First-principles data

PBEsol run on SrZn₃Ga intermetallic (space group I4mm), neutral Zn vacancy (4-fold site), 25-atom cell finished: density of states within about 0.4 eV of the Fermi level = 0.463 states/eV per atom
HSE06 run on BaPt4In (space group F-43m) (remark: doubtful) finished: density of states within about 0.4 eV of the Fermi level = 0.264 states/eV per atom